Formula, Space group, System, Functional, Remark, Result, expt.
tetragonal Cs3RbMg4P4, I4mm, -, DFT-LDA, doubtful, harmonic mean of the directional hole effective masses 0.791 m₀, -
monoclinic Ga2Te5, C2/m, -, r2SCAN+D3(BJ), -, harmonic mean of the directional hole effective masses 0.296 m₀, -
monoclinic KGeF2Cl, P21/m, -, DFT (PBEsol), doubtful, harmonic mean of the directional hole effective masses 0.941 m₀, -
AlInV2O8, C2/m, -, HSE06 hybrid DFT, doubtful, harmonic mean of the directional hole effective masses 1.953 m₀, -
rhombohedral Pb4S2SeTe, R-3m, -, AM05, doubtful, harmonic mean of the directional hole effective masses 0.127 m₀, -
CdMg2HgS3Se, Amm2, -, optB88-vdW, -, harmonic mean of the directional hole effective masses 0.414 m₀, -
monoclinic NaGeF2Br, P21/m, -, rSCAN, -, harmonic mean of the directional hole effective masses 1.703 m₀, -
monoclinic Sn3O4, P21/c, -, rev-vdW-DF2, -, harmonic mean of the directional hole effective masses 2.763 m₀, -
monoclinic AgGaSTe, Cc, -, DFT-LDA, -, harmonic mean of the directional hole effective masses 0.134 m₀, -
triclinic Ru4SbAs3S4, P1, -, AK13, -, harmonic mean of the directional hole effective masses 1.214 m₀, -
orthorhombic Zr4Ti3SnO16, Pmm2, -, DFT (PBEsol), -, harmonic mean of the directional hole effective masses 2.534 m₀; maximum phonon frequency at Γ (simulation cell) 817.7 1/cm, -
Li2TiF6, P-31m, -, DFT (PBEsol), doubtful, harmonic mean of the directional hole effective masses 2.101 m₀, -
orthorhombic SrCaHgP2, Cmc21, -, r2SCAN meta-GGA, -, harmonic mean of the directional hole effective masses 0.250 m₀, -
monoclinic Sr4PSbCl2, P2/m, -, TM, -, harmonic mean of the directional hole effective masses 0.507 m₀, -
tetragonal CaMg2CdTe2Se2, I4/mmm, -, HSE06 hybrid DFT, -, harmonic mean of the directional hole effective masses 0.732 m₀, -
orthorhombic CdZn4Se4Te, Imm2, -, DFT-LDA, doubtful, harmonic mean of the directional hole effective masses 0.536 m₀, -
Li6TaNb4VCo6Al6, P1, -, HSE06 hybrid DFT, doubtful, harmonic mean of the directional hole effective masses 0.816 m₀, -
monoclinic CsRbNa2Zn2S4, C2, -, DFT (PBEsol), -, "harmonic mean of the directional hole effective masses 0.785 m₀; E_mix (ref. CsNaZnS2 and RbNaZnS2, both C2/c) 2.177 meV/atom", -
rutile SnO2, -, -, DFT (PBEsol), -, harmonic mean of the directional hole effective masses 1.390 m₀, -
tetragonal Rb2PdH2, I4/mmm, -, DFT-LDA, -, harmonic mean of the directional hole effective masses 1.976 m₀, -
rhombohedral Li2TeI6, R-3, "2D slab, 1-layer-thick film", r2SCAN+D3(BJ), -, harmonic mean of the directional hole effective masses 1.853 m₀, -
monoclinic Sn5S2Se8, C2/m, "2D slab, 2-layer", rev-vdW-DF2, -, harmonic mean of the directional hole effective masses 0.347 m₀, -
triclinic AuGaBrI3, P1, "2D slab, 2-layer", DFT-LDA, doubtful, harmonic mean of the directional hole effective masses 0.907 m₀, -
hexagonal-diamond Ge, P63/mmc, -, TASK, -, harmonic mean of the directional hole effective masses 0.072 m₀, Ge (Fd-3m): hole mass 0.3 m_e (298 K)
monoclinic Ga6Te3SeS2, Cm, -, rVV10, -, harmonic mean of the directional hole effective masses 0.277 m₀; GH 13.89 GPa; E_VRH 35.15 GPa; Poisson's ratio νH in the Hill approximation 0.265, -
NbCoGe, F-43m, -, DFT-LDA, -, harmonic mean of the directional hole effective masses 0.553 m₀, -
cubic SiGeC4N8, P-43m, -, TPSS, doubtful, harmonic mean of the directional hole effective masses 1.074 m₀, -
CuGeO3, C2/m, -, DFT-LDA, not the ground state; doubtful, harmonic mean of the directional hole effective masses 2.074 m₀, -
SrCaScAgTe4, P2/m, -, r2SCAN meta-GGA, -, "harmonic mean of the directional hole effective masses 0.435 m₀; GH 21.64 GPa; E_VRH 56.05 GPa; Poisson's ratio νH in the Hill approximation 0.295; isotropic aggregate VP 3.735 km/s; speed of sound (shear waves, polycrystal) 2.014 km/s", -
monoclinic Al4InGaSe6, Cm, -, rev-vdW-DF2, -, "harmonic mean of the directional hole effective masses 0.323 m₀; E_mix (ref. In5GaSe6 and Al5GaSe6, both Cm) -3.736 meV/atom", -
tetragonal Cs2UI4Br2, I4/mmm, -, r2SCAN meta-GGA, doubtful: the gap is so narrow that the bands may be inverted, harmonic mean of the directional hole effective masses 2.126 m₀, -
rhombohedral Mn3PtS8, R-3m, "2D slab, 2-layer", HISS, -, harmonic mean of the directional hole effective masses 0.471 m₀; max. atomic spin moment ms 3.548 μ_B, -